Computed values

am-HfO$_2$ with a surface OH concentration of 6.7 per nm², C atom (in C5HF6O2; bonded to 3 F and C; one of 2 alike) of reacted hexafluoroacetylacetone (enol) (split into C5HF6O2 (on Hf) and H (on O)), surface coverage 0.84 nm⁻²; HSE06 ΔSCF on r2SCAN+rVV10 geometries (remark: not checked against measurements; one small patch, and a learned potential made the glass; other products may be lower); C 1s core-level shift (CLS) referenced to C in gas-phase hfacH bound to 3 F and C with bond lengths to heavy atoms of 1.34, 1.34, 1.34 and 1.52 Å: -2.16 eV